First-principles data

According to PET-OMat-S (machine-learned potential), FeCo2NiB2 (space group Fmm2, orthorhombic) has a min. optical phonon freq. at Γ (imag. as negative) of 133.6 cm^-1.
At the PET-OMat-S (machine-learned potential) level, Cu2InAl3 (space group Fmm2) shows a min. optical phonon freq. at Γ (imag. as negative) of 94.78 cm^-1.